First-principles data

r2SCAN gives MnAl3 (11-21) [No. 187] a surface energy σ of 1.3 J/m^2.
r2SCAN predicts that ScRu2Sb (110) [No. 225] has a surface energy σ of 1.8 J/m^2.
r2SCAN+rVV10 predicts that Ba3Pt4Sb4 (121) [No. 71] has a surface energy σ of 0.6 J/m^2.
r2SCAN gives KPrMo2O8 (112) [No. 82] a surface energy σ of 0.5 J/m^2.
r2SCAN gives DyPdCu4 (110) [No. 216] a surface energy σ of 1.7 J/m^2.
r2SCAN+rVV10 predicts that MgHgSn2As4 (103) [No. 82] has a surface energy σ of 0.7 J/m^2.
r2SCAN+rVV10 gives ordered GaTe0.5S2.5 (1-21) [No. 1] a surface energy σ of 0.4 J/m^2.
r2SCAN gives ilmenite-type MnTiO3 (01-12) a surface energy σ of 1.2 J/m^2.
r2SCAN predicts that Sr4FeO6 (10-11) [No. 167] has a surface energy σ of 0.9 J/m^2.
r2SCAN predicts that NaAu4Cd2 (110) [No. 139] has a surface energy σ of 0.7 J/m^2.
r2SCAN gives SrCu4Ag (131) [No. 65] a surface energy σ of 1.1 J/m^2.
r2SCAN gives AgZn2AlS4 (001) [No. 121] a surface energy σ of 0.6 J/m^2.
r2SCAN gives ordered SnSe0.0625S1.9375 (21-31) [No. 160] a surface energy σ of 0.4 J/m^2.
r2SCAN predicts that the (100) surface of Lu(SeO3)F [P21/m] has a surface energy σ of 0.5 J/m^2.
r2SCAN gives Zr6RuO (100) [No. 2] a surface energy σ of 1.6 J/m^2.
r2SCAN gives Pt4Ag (101) [No. 87] a surface energy σ of 1.9 J/m^2.